DFT results

Q: What does CCSD(T)//PBE0-D3(BJ) give for the gas-phase reaction BH3(NH2Me) → BH3 + MeNH2?
A: The BDE at 298 K is 138.0 kJ/mol.

Task: estimate the optB88-vdW//rev-vdW-DF2 result for the reaction PF* → F* + P* on Al/Ni-terminated NiAl(110) (remark: not checked against measurements).
Answer: energy change of the surface reaction, each species adsorbed on its own -0.79 eV

Task: estimate the PBEsol ΔSCF on r2SCAN+rVV10 geometries result for an O atom (bonded to H and C; O-C 1.43 Å) of gaseous ethylene glycol (molecule in isolation).
Answer: O 1s BE (vs. E_vac, one-point calibration to experiment) 539.24 eV and ΔBE(O 1s) vs. gas-phase H2O (reference O bonded to 2 H) -0.66 eV

Q: What does RPBE//r2SCAN+rVV10 give for the reaction 1/2 H2(g) → H(surface) on initially bare CoSi2(111), ending in a Si-Co-Si trilayer, after adsorbing 8.2 H per nm² (1.10 nm² slab cell) (remark: not checked against measurements)?
A: The coverage-averaged reaction energy, 0 → this coverage is -0.28 eV and the coverage-averaged reaction energy, 3.6 nm⁻² → this coverage is -0.19 eV.

Task: estimate the transition-state theory on r2SCAN+rVV10 result for the reaction [C4H10N]* + Hf(NMe2)4 → NMe2* + [C4H10N]Hf(NMe2)3 (Hf(NMe2)4 = tetrakis(dimethylamido)hafnium) at a full inhibitor layer of butylamine (bound by BuNH2 → C4H10N* + ½ H2; 6.1 per nm²), less one molecule per cell, on clean copper (111) surface (1.48 nm² supercell, gas pressure 10 Pa) (remark: not checked against measurements; a higher saddle may lie on the way; an inhibitor lifts off the surface, over an unknown barrier; from a constrained structure, not a true saddle; includes a rearrangement of the surface; the top may be a constrained point on the way into the layer; with estimated vibrations).
Answer: Arrhenius E_a of the reaction from the adsorbed state at 250 °C 1.93 eV, log10 of the forward prefactor in s⁻¹ at 250 °C, with the adsorbed state as the initial state 9.9, log10(k/s⁻¹) from the adsorbed state at 250 °C -8.6, log k_b (base 10, backward reaction, s⁻¹) at 250 °C 7.1 and log10 of the fraction of impinging molecules that react at 250 °C -22.7

Task: estimate the DD-PBE0 result for an interstitial H2 molecule in amorphous InGaZnO4 (cooled at 3 K/ps) (remark: a learned potential made the glass; not checked against measurements).
Answer: σ of the lowest single-step E_a over void-adjacent sites (H2 → M–H + O–H, q = 0) 0.25 eV and site-to-site standard deviation of the lowest activation energy for a single H2 hop (sites beside voids, charge 0) 0.38 eV

Q: What does PBE0-D3(BJ)//ωB97X-D3(BJ) give for gas-phase TiHF fragmenting into TiF and atomic hydrogen (remark: not checked against measurements)?
A: The D_0 is 2.67 eV.

Q: What does HSE06 ΔSCF on r2SCAN+rVV10 geometries give for a surface Cl atom (bonded to Si, and to Al of the adsorbate; 0.1 Å below the adsorbate-free surface's top heavy atom) beside intact adsorbed AlCl3 on Cl-terminated Si(100)-(2×1) (one Cl per dimer atom) (surface coverage 0.85 nm⁻²) (remark: its lab check passed, but had no case like this)?
A: The binding energy E_b of the chlorine 2p3/2 level with respect to the vacuum level of the surface without adsorbates (calibrated to one measured line) is 205.16 eV.